Calculated properties

r²SCAN+rVV10 predicts that an inhibitor layer of hexamethyldisilazane (bound by SiMe3(NHSiMe3) + H* → SiC3H9* + SiC3H11N) on amorphous HfO2 film surface with an areal OH density of 6.7/nm² (inhibitor coverage 0.8 nm⁻² (molecules), 1.19 nm² cell) (remark: one patch of a glass that a learned potential made; this layer may not form) has an average Si-O bond length to the surface of 1.63 Å, a mean Q_Bader of a molecule's largest adsorbed fragment of 0.83 e and a Δμ per cell vs. the uninhibited surface (positive for positive end outward) of -0.01 e Å. r²SCAN+rVV10 gives an inhibitor layer of trichloro(propyl)silane (bound by Si(nPr)Cl3 + H* → SiC3H7Cl2* + HCl) on amorphous Al2O3 film surface with an areal OH density of 7.2/nm² (inhibitor coverage 0.9 nm⁻² (molecules), 1.11 nm² cell) (remark: one patch of a glass that a learned potential made; the slab has a lower form) an average Si-O bond length to the surface of 1.57 Å, a mean Q_Bader of a molecule's largest adsorbed fragment of 0.80 e and a Δμ per cell vs. the uninhibited surface (positive for positive end outward) of -0.08 e Å. r²SCAN+rVV10 gives a full inhibitor layer of methoxytrimethylsilane (bound by SiMe3(OMe) + H* → SiC3H9* + CH4O) on amorphous SiO2 film surface with an areal OH density of 4.1/nm² (inhibitor coverage 2.8 nm⁻² (molecules), 1.45 nm² cell) (remark: one patch of a glass that a learned potential made; the slab has a lower form; this layer may not form) an average Si-O bond length to the surface of 1.67 Å, a mean Q_Bader of a molecule's largest adsorbed fragment of 0.87 e and a Δμ per cell vs. the uninhibited surface (positive for positive end outward) of 0.54 e Å.